DFT results

When an O atom (bonded to 1 In and 2 Ga; 2.73 Å from the defect) at an O vacancy holding one H (charge +1; as H on metal; the missing O was bonded to 3 Ga; nearest metals Ga at 1.8 Å, Ga at 2.0 Å, Ga at 2.5 Å, Ga at 3.4 Å and In at 3.6 Å) in amorphous In-Ga-Zn oxide (In:Ga:Zn = 1:4:1) is calculated with LAK on r2SCAN geometries (remark: such values missed their lab check; a learned potential made the glass), the quadrupole coupling C_Q of ¹⁷O is 3.98 MHz.
We ran DFT-r2SCAN on an O atom (bonded to 1 Ga and 2 Zn at 1.84 to 1.96 Å) in non-crystalline Ga-Zn oxide of metal composition Ga:Zn = 1:2 (defect-free, melt-quenched sample 7) (remark: such values missed their lab check; a learned potential made the glass) and found that its quadrupole coupling C_Q of ¹⁷O is -5.25 MHz and its field-gradient asymmetry η is 0.79.
When an O atom (bonded to 2 In and 2 Zn; 2.97 Å from the defect) at interstitial H (charge -1; as H on metal; nearest metals Zn at 1.7 Å, In at 2.0 Å, Zn at 2.5 Å, Zn at 3.2 Å and In at 3.3 Å) in non-crystalline In-Zn oxide of metal composition In:Zn = 5:1 is calculated with DFT-r2SCAN (remark: such values missed their lab check; a learned potential made the glass; usually not the lowest form at this charge), the quadrupole coupling C_Q of ¹⁷O is 1.03 MHz and the field-gradient asymmetry η is 0.53.
When an O atom (bonded to 3 Ga; 2.82 Å from the defect) at an O vacancy with one H 2.2 Å away (charge -1; as H on metal; the missing O was bonded to 3 Ga; the metals nearest to the vacant site are Ga at 1.5 Å, Ga at 1.6 Å, Ga at 2.2 Å, In at 3.2 Å and Ga at 3.4 Å) in non-crystalline In-Ga oxide of metal composition In:Ga = 1:5 is calculated with LAK on r2SCAN geometries (remark: such values missed their lab check; a learned potential made the glass; metals trap two of the electrons, and in HSE06 such forms are almost never as stable as charge +1), the quadrupole coupling C_Q of ¹⁷O is 4.57 MHz.
When an O atom (of a hydroxyl; neighbours Ga at 1.93 Å (which has 5 O), In at 2.14 Å (6 O); H at 0.977 Å; 0.98 Å from the defect) at interstitial H (charge -1; as a hydroxyl; nearest metals In at 2.6 Å, Ga at 2.6 Å, In at 2.7 Å, Ga at 2.8 Å and In at 2.8 Å) in amorphous mixed oxide of indium, gallium and zinc in the atomic proportions 2:3:1 is calculated with DFT-r2SCAN (remark: such values missed their lab check; a learned potential made the glass; metals trap two of the electrons, and in HSE06 such forms are almost never as stable as charge +1; includes a lasting rearrangement of the glass), the quadrupole coupling C_Q of ¹⁷O is -5.99 MHz and the field-gradient asymmetry η is 0.76.
We ran LAK on r2SCAN geometries on an O atom (bonded to 1 In and 2 Zn; 2.76 Å from the defect) at interstitial H (charge +1; as a hydroxyl; nearest metals Zn at 2.3 Å, Zn at 2.5 Å, In at 2.8 Å, In at 2.8 Å and In at 3.0 Å) in non-crystalline In-Zn oxide of metal composition In:Zn = 1:3 (remark: such values missed their lab check; a learned potential made the glass; includes a lasting rearrangement of the glass) and found that its quadrupole coupling C_Q of ¹⁷O is 4.05 MHz.
When an O atom (bonded to 2 In and 1 Ga; 3.75 Å from the defect) at an O vacancy holding one H (charge +1; as H on metal; the missing O was bonded to 2 Ga; nearest metals Ga at 1.8 Å, Ga at 2.0 Å, Ga at 2.7 Å, In at 3.3 Å and In at 3.6 Å) in non-crystalline In-Ga oxide of metal composition In:Ga = 1:2 is calculated with HSE06 on r2SCAN geometries (remark: such values missed their lab check; a learned potential made the glass), the quadrupole coupling C_Q of ¹⁷O is 5.62 MHz.
When an O atom (bonded to 1 In, 1 Ga and 1 Zn; 3.64 Å from the defect) at an O vacancy holding one H (charge -1; as H on metal; the missing O was bonded to 1 In, 2 Ga and 1 Zn; nearest metals Ga at 1.8 Å, Ga at 2.2 Å, In at 2.5 Å, Ga at 3.0 Å and Zn at 3.2 Å) in amorphous mixed oxide of indium, gallium and zinc in the atomic proportions 3:2:1 is calculated with DFT-r2SCAN (remark: such values missed their lab check; a learned potential made the glass; it may ionize in a larger cell; metals trap two of the electrons, and in HSE06 such forms are almost never as stable as charge +1; includes a lasting rearrangement of the glass), the quadrupole coupling C_Q of ¹⁷O is 4.42 MHz and the field-gradient asymmetry η is 0.69.